formula	system	method	remark	result
equilibrium [CrF3(H2O)3](aq) + F⁻(aq) ⇌ [CrF4(H2O)2]⁻(aq) + H2O	-	PBE0-D3(BJ)/SMD//B3LYP-D4 with no outer waters	the same calculation in ωB97M-V/SMD missed its lab check; the method's mean absolute error on like measurements is 8.8 log units; a structure keeps a stray imaginary mode	log K for binding at 25 °C 15.2
the aqueous equilibrium [Ce(C2H3O2)(H2O)7]²⁺ + C2H3O2⁻ ⇌ [Ce(C2H3O2)2(H2O)6]⁺ + H2O	ligand, in any protonation state: acetate	r2SCAN-D4/SMD//B3LYP-D4 with 12 explicit outer waters	the same calculation in ωB97M-V/SMD missed its lab check; the method's mean absolute error on like measurements is 1.9 log units; Ce's f orbital was held fixed, which can move it by several kJ/mol	log K for binding at 25 °C 2.8
aqueous-phase ligand substitution [Co(H2O)6]²⁺ + CO3²⁻ → [Co(CO3)(H2O)4] + 2 H2O	ligand, in any protonation state: carbonate	ωB97M-V/SMD//B3LYP-D4 with no outer waters	this method missed its lab check; the method's mean absolute error on like measurements is 8.1 log units	log K for binding at 25 °C 16.4; standard Gibbs free energy of reaction at 25 °C -93.7 kJ mol⁻¹
aqueous-phase ligand substitution [Fe(H2O)6]²⁺ + C3H2O4²⁻ → [Fe(C3H2O4)(H2O)4] + 2 H2O	ligand, in any protonation state: malonate	ωB97M-V/C-PCM//B3LYP-D4 with no outer waters	the same calculation in ωB97M-V/SMD missed its lab check	log K for binding at 25 °C 19.0
the aqueous equilibrium [Fe(H2O)6]³⁺ + C5HF6O2⁻ ⇌ [Fe(C5HF6O2)(H2O)4]²⁺ + 2 H2O	ligand, in any protonation state: hexafluoroacetylacetonate	PBE0-D3(BJ)/SMD//B3LYP-D4 with 12 explicit outer waters	the same calculation in ωB97M-V/SMD missed its lab check; the method's mean absolute error on like measurements is 2.2 log units	log K for binding at 25 °C 6.0
the aqueous equilibrium [Bi(H2O)8]³⁺ + C2H4O7P2⁴⁻ ⇌ [Bi(C2H5O7P2)(OH)(H2O)4]⁻ + 3 H2O	ligand, in any protonation state: 1-hydroxyethane-1,1-diphosphonate	ωB97M-V/SMD//B3LYP-D4 with no outer waters	this method missed its lab check; the method's mean absolute error on like measurements is 8.1 log units	log K for binding at 25 °C 44.8; standard Gibbs free energy of reaction at 25 °C -255.5 kJ mol⁻¹
the aqueous equilibrium [Pt(H2O)4]²⁺ + NO3⁻ ⇌ [Pt(NO3)(H2O)3]⁺ + H2O	ligand, in any protonation state: nitrate	ωB97M-V/SMD//B3LYP-D4 with no outer waters	this method missed its lab check; the method's mean absolute error on like measurements is 8.1 log units	log K for binding at 25 °C 4.4; standard Gibbs free energy of reaction at 25 °C -25.1 kJ mol⁻¹
reaction of [Sr(H2O)9]²⁺ with C5H7O2⁻ in water to give [Sr(C5H7O2)(H2O)6]⁺ and 3 H2O	ligand, in any protonation state: acetylacetonate	ωB97M-V/SMD//B3LYP-D4 with 12 explicit outer waters	this method missed its lab check; the method's mean absolute error on like measurements is 1.8 log units	log K for binding at 25 °C 4.0; standard Gibbs free energy of reaction at 25 °C -22.8 kJ mol⁻¹
the aqueous equilibrium [VOF2(H2O)3] + F⁻ ⇌ [VOF3(H2O)]⁻ + 2 H2O	-	LC-ωPBE-D3(BJ)/SMD//B3LYP-D4 with no outer waters	the same calculation in ωB97M-V/SMD missed its lab check; the method's mean absolute error on like measurements is 8.8 log units	log K for binding at 25 °C 17.5
the aqueous equilibrium [Ni(H2O)6]²⁺ + CH3S⁻ ⇌ [Ni(CH3S)(H2O)5]⁺ + H2O	ligand, in any protonation state: methanethiolate	PBE0-D3(BJ)/SMD//B3LYP-D4 with 12 explicit outer waters	the same calculation in ωB97M-V/SMD missed its lab check; the method's mean absolute error on like measurements is 2.2 log units; a structure keeps a stray imaginary mode	log K for binding at 25 °C 7.3
the aqueous equilibrium [Cu(H2O)4]⁺ + C2H3N4⁻ ⇌ [Cu(C2H4N4)(OH)] + 3 H2O	ligand, in any protonation state: 3-amino-1,2,4-triazole	ωB97M-V/SMD//B3LYP-D4 with 12 explicit outer waters	this method missed its lab check; the method's mean absolute error on like measurements is 1.8 log units	log K for binding at 25 °C 9.3; standard Gibbs free energy of reaction at 25 °C -53.2 kJ mol⁻¹
formation of [Fe(CN)(H2O)5]⁺ from [Fe(H2O)6]²⁺ and CN⁻ with release of H2O in aqueous solution	ligand, in any protonation state: cyanide	LC-ωPBE-D3(BJ)/SMD//B3LYP-D4 with no outer waters	the same calculation in ωB97M-V/SMD missed its lab check; the method's mean absolute error on like measurements is 8.8 log units	log K for binding at 25 °C 10.9
formation of [Mn(C3H4N2)(OH)(H2O)4]⁺ from [Mn(H2O)6]²⁺ and C3H3N2⁻ with release of H2O in aqueous solution	ligand, in any protonation state: pyrazole	PBE0-D3(BJ)/SMD//B3LYP-D4 with 12 explicit outer waters	the same calculation in ωB97M-V/SMD missed its lab check; the method's mean absolute error on like measurements is 2.2 log units	log K for binding at 25 °C 7.0
the aqueous equilibrium [Co(H2O)6]²⁺ + C3H5O3⁻ ⇌ [Co(C3H5O3)(H2O)5]⁺ + H2O	ligand, in any protonation state: L-lactate	r2SCAN-D4/SMD//B3LYP-D4 with no outer waters	the same calculation in ωB97M-V/SMD missed its lab check; the method's mean absolute error on like measurements is 8.8 log units	log K for binding at 25 °C 6.1
ligand substitution [Co(H2O)6]²⁺ + SO4²⁻ ⇄ [Co(SO4)(H2O)5]⁰ + H2O in aqueous medium	ligand, in any protonation state: sulfate	ωB97M-V/SMD//B3LYP-D4 with no outer waters	this method missed its lab check; the method's mean absolute error on like measurements is 8.1 log units	log K for binding at 25 °C 10.2; standard Gibbs free energy of reaction at 25 °C -58.4 kJ mol⁻¹
the aqueous equilibrium [ScCl(H2O)7]²⁺ + Cl⁻ ⇌ [ScCl2(H2O)5]⁺ + 2 H2O	-	ωB97M-V/C-PCM//B3LYP-D4 with no outer waters	the same calculation in ωB97M-V/SMD missed its lab check	log K for binding at 25 °C 6.9
reaction [Cu(H2O)4]⁺ + C3H2O4²⁻ ⇌ [Cu(C3H2O4)(H2O)2]⁻ + 2 H2O in aqueous solution	ligand, in any protonation state: malonate	ωB97M-V/C-PCM//B3LYP-D4 with no outer waters	the same calculation in ωB97M-V/SMD missed its lab check	log K for binding at 25 °C 10.4
binding of SO4²⁻ to [La(H2O)9]³⁺ in water to give [La(SO4)(H2O)7]⁺ and 2 H2O	ligand, in any protonation state: sulfate	r2SCAN-D4/SMD//B3LYP-D4 with 12 explicit outer waters	the same calculation in ωB97M-V/SMD missed its lab check; the method's mean absolute error on like measurements is 1.9 log units	log K for binding at 25 °C 3.9
formation of [Ce(HO2)2(H2O)5]⁺ from [Ce(HO2)(H2O)6]²⁺ and HO2⁻ with release of H2O in aqueous solution	ligand, in any protonation state: peroxide	ωB97M-V/SMD//B3LYP-D4 with no outer waters	this method missed its lab check; the method's mean absolute error on like measurements is 8.1 log units	log K for binding at 25 °C 10.4; standard Gibbs free energy of reaction at 25 °C -59.6 kJ mol⁻¹
reaction of [Cd(H2O)7]²⁺ with C6H4N3⁻ in water to give [Cd(C6H4N3)(H2O)5]⁺ and 2 H2O	ligand, in any protonation state: benzotriazole	ωB97M-V/SMD//B3LYP-D4 with 12 explicit outer waters	this method missed its lab check; the method's mean absolute error on like measurements is 1.8 log units	log K for binding at 25 °C 4.1; standard Gibbs free energy of reaction at 25 °C -23.4 kJ mol⁻¹
aqueous equilibrium [FeF3(H2O)2]⁻ + F⁻ ⇌ [FeF4]²⁻ + 2 H2O	-	PBE0-D3(BJ)/SMD//B3LYP-D4 with no outer waters	the same calculation in ωB97M-V/SMD missed its lab check; the method's mean absolute error on like measurements is 8.8 log units	log K for binding at 25 °C 9.7
aqueous equilibrium [YF4(H2O)3]⁻ + F⁻ ⇌ [YF5(H2O)]²⁻ + 2 H2O	-	LC-ωPBE-D3(BJ)/SMD//B3LYP-D4 with no outer waters	the same calculation in ωB97M-V/SMD missed its lab check; the method's mean absolute error on like measurements is 8.8 log units	log K for binding at 25 °C 13.4
aqueous complexation reaction [Y(H2O)8]³⁺ + Cl⁻ = [YCl(H2O)7]²⁺ + H2O	-	r2SCAN-D4/SMD//B3LYP-D4 with no outer waters	the same calculation in ωB97M-V/SMD missed its lab check; the method's mean absolute error on like measurements is 8.8 log units	log K for binding at 25 °C 6.1
solution equilibrium [Ga(H2O)6]^3+ + C3H6NO3^- <=> [Ga(C3H6NO3)(H2O)4]^2+ + 2 H2O with water as the solvent	ligand, in any protonation state: L-serinate	ωB97M-V/SMD//B3LYP-D4 with 12 explicit outer waters plus a DLPNO-CCSD(T) correction found without them	the same calculation in ωB97M-V/SMD missed its lab check; the method's mean absolute error on like measurements is 2.3 log units	log K for binding at 25 °C 11.9